DFT results

Crystal; Symmetry; System; Method; Remark; Result
(001) rock salt PbPo surface; -; 6.6 Å thick; rVV10; -; calculated smallest direct gap 0.892 eV
CuSbSe; #198; As_Sb defect, site fraction 1/8; r2SCAN; -; density of states within about 0.4 eV of the Fermi level 0.461 states/eV per atom
Rb7Au5O2; Immm; neutral O vacancy, 28-atom cell; r2SCANh; doubtful: a label or description may not fit the structure that was computed; "calculated widest gap near the Fermi level 0.484 eV; calculated gap between filled and empty levels 0.484 eV"
BaMgCu2 intermetallic; #166; -; HSE06; -; density of states within about 0.4 eV of the Fermi level 0.458 states/eV per atom
CaCuBN; #129; v_B^0 defect, calculated in a cell of 32 atoms; rev-vdW-DF2; -; density of states within about 0.4 eV of the Fermi level 0.262 states/eV per atom
BaMoSbO6; #149; O_i^0 defect, pure-element reservoirs, 27-atom supercell; PBEsol; -; formation energy -0.6 eV
pyrite-type SnO2; #205; Rh_Sn defect, site fraction 1/16; r2SCAN; -; "net spin moment of the cell 1 μB; largest spin moment on one atom 0.527 μB"
BaHfS3; Cmcm; neutral Ba vacancy, 30-atom cell, from the pure elements; r2SCAN; -; formation energy 6.9 eV
TiTaC; R3m; -; HSEsol; -; density of states within about 0.4 eV of the Fermi level 0.447 states/eV per atom
Ni6Ge2Si; #189; -; HSE06; -; calculated band gap 0.0 eV
rhombohedral BaTiO3; #160; Ge_O defect, site fraction 1/21; MACE-MPA-0 (machine-learned potential); -; substitution energy 8.5 eV
PdCu5Ag3 intermetallic; #44; -; PBEsol; -; "density of states within about 0.4 eV of the Fermi level 0.288 states/eV per atom; energy of mixing from PdCu8 and PdAg8 in the I4/mmm structure 72.03 meV/atom"
cesium platinum fluoride Cs2PtF6; #164; (11-20) facet, 6.2 Å thick; HSE03; -; calculated smallest direct gap 4.584 eV
CoNi2Zn intermetallic; #166; (10-10) facet, 5.8 Å thick; r2SCAN; -; "density of states within about 0.2 eV of the Fermi level 0.929 states/eV per atom; spin polarisation near the Fermi level -61.32 %; largest spin moment on one atom 2.086 μB"
sodium beryllium antimonide NaBeSb; #194; Ge_Sb defect, site fraction 1/8; MACE-MPA-0 (machine-learned potential); -; substitution energy 0.8 eV
InAl3PAs3; #156; Al_In^0 defect, calculated in a cell of 32 atoms; r2SCAN; -; "mean outward shift of the defect site's first shell of neighbours -0.131 Å; largest shift of a host atom 0.149 Å"